{"formula": "intermetallic CaTl3(311)", "sg": "Pm-3m, No. 221", "case": "8.6 Å film", "xc": "HSE", "remark": "doubtful: it includes the strain energy of another functional's geometry", "E_surf [J/m2]": 0.48}